Calculated properties

Task: estimate the PBEsol on HSE06 geometries result for a defect pair of a vacancy on the gallium sublattice and gallium-site tin in wurtzite GaN (P6_3mc) (charge q = 0, electron spin 1, symmetry ≈ Cs).
Answer: net spin on all the Ga atoms 0.01 electrons, net spin on all the N atoms 1.99 electrons and net spin on all the Sn atoms 0.00 electrons